{"compound": "SnInRbBr6", "space_group": "P312", "system": "Mössbauer signal from 119Sn nuclei", "method": "r²SCAN+rVV10", "Sn Mössbauer shift δ (w.r.t. CaSnO3 or SnO2) [mm/s]": 4.28, "Mössbauer quadrupole splitting of tin [mm/s]": -0.12, "electric field gradient V_zz at Sn [×10²¹ V/m²]": 1.41, "Sn-site field-gradient asymmetry parameter": 0.00}
{"compound": "SnAgTi2", "space_group": "P4/mmm", "system": "Mössbauer signal from 119Sn nuclei", "method": "r2SCAN", "Sn Mössbauer shift δ (w.r.t. CaSnO3 or SnO2) [mm/s]": 1.61, "Mössbauer quadrupole splitting of tin [mm/s]": 1.01, "electric field gradient V_zz at Sn [×10²¹ V/m²]": -12.2, "Sn-site field-gradient asymmetry parameter": 0.00}
{"compound": "SnTi2S", "space_group": "R3m", "system": "Mössbauer signal from 119Sn nuclei", "method": "r2SCAN", "Sn Mössbauer shift δ (w.r.t. CaSnO3 or SnO2) [mm/s]": 2.00, "Mössbauer quadrupole splitting of tin [mm/s]": 1.78, "electric field gradient V_zz at Sn [×10²¹ V/m²]": -21.5, "Sn-site field-gradient asymmetry parameter": 0.00}
{"compound": "Sn2Pd8Sb", "space_group": "Immm", "system": "Mössbauer signal from 119Sn nuclei", "method": "r2SCAN", "Sn Mössbauer shift δ (w.r.t. CaSnO3 or SnO2) [mm/s]": 1.54, "Mössbauer quadrupole splitting of tin [mm/s]": 0.27, "electric field gradient V_zz at Sn [×10²¹ V/m²]": -3.14, "Sn-site field-gradient asymmetry parameter": 0.54}
{"compound": "SnAtBr", "space_group": "Pnma", "system": "Mössbauer signal from 119Sn nuclei", "method": "r²SCAN+rVV10", "Sn Mössbauer shift δ (w.r.t. CaSnO3 or SnO2) [mm/s]": 3.80, "Mössbauer quadrupole splitting of tin [mm/s]": 0.56, "electric field gradient V_zz at Sn [×10²¹ V/m²]": -6.29, "Sn-site field-gradient asymmetry parameter": 0.71}
{"compound": "SnV4C2Sb", "space_group": "P-6m2", "system": "Mössbauer signal from 119Sn nuclei", "method": "r2SCAN", "Sn Mössbauer shift δ (w.r.t. CaSnO3 or SnO2) [mm/s]": 2.02, "Mössbauer quadrupole splitting of tin [mm/s]": 2.35, "electric field gradient V_zz at Sn [×10²¹ V/m²]": -28.3, "Sn-site field-gradient asymmetry parameter": 0.00}
{"compound": "SnMgF4", "space_group": "C2/c", "system": "Mössbauer signal from 119Sn nuclei", "method": "r2SCAN", "Sn Mössbauer shift δ (w.r.t. CaSnO3 or SnO2) [mm/s]": 4.68, "Mössbauer quadrupole splitting of tin [mm/s]": -0.57, "electric field gradient V_zz at Sn [×10²¹ V/m²]": 6.42, "Sn-site field-gradient asymmetry parameter": 0.70}
{"compound": "Sn3PdLa3Ge2", "space_group": "P-62m", "system": "Mössbauer signal from 119Sn nuclei", "method": "r2SCAN", "Sn Mössbauer shift δ (w.r.t. CaSnO3 or SnO2) [mm/s]": 2.19, "Mössbauer quadrupole splitting of tin [mm/s]": 1.13, "electric field gradient V_zz at Sn [×10²¹ V/m²]": -12.6, "Sn-site field-gradient asymmetry parameter": 0.73}
{"compound": "SnAu3Sb3", "space_group": "P-1", "system": "Mössbauer signal from 119Sn nuclei", "method": "r²SCAN+rVV10", "Sn Mössbauer shift δ (w.r.t. CaSnO3 or SnO2) [mm/s]": 2.63, "Mössbauer quadrupole splitting of tin [mm/s]": 0.72, "electric field gradient V_zz at Sn [×10²¹ V/m²]": -8.45, "Sn-site field-gradient asymmetry parameter": 0.38}
{"compound": "Ca3Au9Sn2", "space_group": "Immm", "system": "119Sn Mössbauer spectrum", "method": "r2SCAN", "Sn Mössbauer shift δ (w.r.t. CaSnO3 or SnO2) [mm/s]": 2.06, "Mössbauer quadrupole splitting of tin [mm/s]": -0.63, "electric field gradient V_zz at Sn [×10²¹ V/m²]": 7.43, "Sn-site field-gradient asymmetry parameter": 0.33}
{"compound": "Sn2Ti4CN", "space_group": "P-3m1", "system": "Mössbauer signal from 119Sn nuclei", "method": "r2SCAN", "Sn Mössbauer shift δ (w.r.t. CaSnO3 or SnO2) [mm/s]": 2.02, "Mössbauer quadrupole splitting of tin [mm/s]": 2.37, "electric field gradient V_zz at Sn [×10²¹ V/m²]": -28.6, "Sn-site field-gradient asymmetry parameter": 0.00}
{"compound": "SnHoGe", "space_group": "Cmcm", "system": "Mössbauer signal from 119Sn nuclei", "method": "r2SCAN", "Sn Mössbauer shift δ (w.r.t. CaSnO3 or SnO2) [mm/s]": 2.07, "Mössbauer quadrupole splitting of tin [mm/s]": 1.43, "electric field gradient V_zz at Sn [×10²¹ V/m²]": -17.2, "Sn-site field-gradient asymmetry parameter": 0.14}
{"compound": "RbAgSnTe3", "space_group": "P21/m", "system": "119Sn Mössbauer spectrum", "method": "r²SCAN+rVV10", "Sn Mössbauer shift δ (w.r.t. CaSnO3 or SnO2) [mm/s]": 1.97, "Mössbauer quadrupole splitting of tin [mm/s]": 0.47, "electric field gradient V_zz at Sn [×10²¹ V/m²]": -5.62, "Sn-site field-gradient asymmetry parameter": 0.02}
{"compound": "KCrSnSe4", "space_group": "Pm", "system": "119Sn Mössbauer spectrum", "method": "r²SCAN+rVV10", "Sn Mössbauer shift δ (w.r.t. CaSnO3 or SnO2) [mm/s]": 1.43, "Mössbauer quadrupole splitting of tin [mm/s]": 0.10, "electric field gradient V_zz at Sn [×10²¹ V/m²]": -1.16, "Sn-site field-gradient asymmetry parameter": 0.05}
{"compound": "Sn2AgBaS4", "space_group": "Cmcm", "system": "Mössbauer signal from 119Sn nuclei", "method": "r²SCAN+rVV10", "Sn Mössbauer shift δ (w.r.t. CaSnO3 or SnO2) [mm/s]": 3.30, "Mössbauer quadrupole splitting of tin [mm/s]": 0.41, "electric field gradient V_zz at Sn [×10²¹ V/m²]": -4.62, "Sn-site field-gradient asymmetry parameter": 0.68}
{"compound": "SnCaRb2O4", "space_group": "I-4", "system": "Mössbauer signal from 119Sn nuclei", "method": "r2SCAN", "Sn Mössbauer shift δ (w.r.t. CaSnO3 or SnO2) [mm/s]": 0.56, "Mössbauer quadrupole splitting of tin [mm/s]": -0.48, "electric field gradient V_zz at Sn [×10²¹ V/m²]": 5.82, "Sn-site field-gradient asymmetry parameter": 0.00}
{"compound": "SnPbTl2Cl6", "space_group": "P21/c", "system": "Mössbauer signal from 119Sn nuclei", "method": "r²SCAN+rVV10", "Sn Mössbauer shift δ (w.r.t. CaSnO3 or SnO2) [mm/s]": 4.32, "Mössbauer quadrupole splitting of tin [mm/s]": 0.10, "electric field gradient V_zz at Sn [×10²¹ V/m²]": -1.12, "Sn-site field-gradient asymmetry parameter": 0.71}
{"compound": "V4GaSnN2", "space_group": "P-6m2", "system": "119Sn Mössbauer spectrum", "method": "r2SCAN", "Sn Mössbauer shift δ (w.r.t. CaSnO3 or SnO2) [mm/s]": 1.95, "Mössbauer quadrupole splitting of tin [mm/s]": 2.28, "electric field gradient V_zz at Sn [×10²¹ V/m²]": -27.5, "Sn-site field-gradient asymmetry parameter": 0.00}
{"compound": "SnNbTi", "space_group": "Cmcm", "system": "Mössbauer signal from 119Sn nuclei", "method": "r2SCAN", "Sn Mössbauer shift δ (w.r.t. CaSnO3 or SnO2) [mm/s]": 1.62, "Mössbauer quadrupole splitting of tin [mm/s]": -0.46, "electric field gradient V_zz at Sn [×10²¹ V/m²]": 5.16, "Sn-site field-gradient asymmetry parameter": 0.70}
{"compound": "SnHgTl2Br4", "space_group": "C2/m", "system": "Mössbauer signal from 119Sn nuclei", "method": "r²SCAN+rVV10", "Sn Mössbauer shift δ (w.r.t. CaSnO3 or SnO2) [mm/s]": 4.22, "Mössbauer quadrupole splitting of tin [mm/s]": 0.29, "electric field gradient V_zz at Sn [×10²¹ V/m²]": 3.05, "Sn-site field-gradient asymmetry parameter": 0.98}
{"compound": "SnAuTe4", "space_group": "P2/m", "system": "Mössbauer signal from 119Sn nuclei", "method": "r²SCAN+rVV10", "Sn Mössbauer shift δ (w.r.t. CaSnO3 or SnO2) [mm/s]": 2.64, "Mössbauer quadrupole splitting of tin [mm/s]": 0.24, "electric field gradient V_zz at Sn [×10²¹ V/m²]": 2.50, "Sn-site field-gradient asymmetry parameter": 0.98}
{"compound": "SnLa3C", "space_group": "P-1", "system": "Mössbauer signal from 119Sn nuclei", "method": "r2SCAN", "Sn Mössbauer shift δ (w.r.t. CaSnO3 or SnO2) [mm/s]": 1.86, "Mössbauer quadrupole splitting of tin [mm/s]": 0.69, "electric field gradient V_zz at Sn [×10²¹ V/m²]": -7.81, "Sn-site field-gradient asymmetry parameter": 0.68}
{"compound": "SnPb3Te4", "space_group": "P4/mmm", "system": "Mössbauer signal from 119Sn nuclei", "method": "r²SCAN+rVV10", "Sn Mössbauer shift δ (w.r.t. CaSnO3 or SnO2) [mm/s]": 3.57, "Mössbauer quadrupole splitting of tin [mm/s]": 0.02, "electric field gradient V_zz at Sn [×10²¹ V/m²]": -0.25, "Sn-site field-gradient asymmetry parameter": 0.00}
{"compound": "SnAl4Ag3La2", "space_group": "P-4m2", "system": "Mössbauer signal from 119Sn nuclei", "method": "r2SCAN", "Sn Mössbauer shift δ (w.r.t. CaSnO3 or SnO2) [mm/s]": 1.81, "Mössbauer quadrupole splitting of tin [mm/s]": 0.88, "electric field gradient V_zz at Sn [×10²¹ V/m²]": -10.6, "Sn-site field-gradient asymmetry parameter": 0.00}